Computed values

gaseous CF2C(OH)CHC(CF3)OH (N2 bath gas at 100 Pa, reactant at 10 Pa) was studied in unimolecular rate theory on r2SCAN-D4//PBE0-D3(BJ) (remark: the same calculation in ωB97M-V missed its lab check on main-group rates; faster routes may be missing), where its log10 of the total unimolecular decomposition rate constant in s⁻¹ at 100 °C, one-step channels equals -10.0, its log10 of the total unimolecular decomposition rate constant in s⁻¹ at 200 °C, one-step channels equals -5.0, its log10 of the total unimolecular decomposition rate constant in s⁻¹ at 300 °C, one-step channels equals -1.7, its log10 of the total unimolecular decomposition rate constant in s⁻¹ at 400 °C, one-step channels equals 0.5 and its decomposition temperature at a total one-step unimolecular rate of 0.01 s⁻¹ equals 290 °C.